We ran r2SCAN+rVV10 on the reaction BH3(g) → BH2* + H* (dissociative adsorption; BH2 goes to the Ge atom and H to the Si atom) at two bonded surface atoms (bare Si and bare Ge) on hydrogen-passivated silicon (110) surface outside the reaction site (1.25 nm² cell) and found that its B-Ge internuclear distance across the new bond in the optimized product structure is 2.05 Å and its H-Si internuclear distance across the new bond in the optimized product structure is 1.49 Å.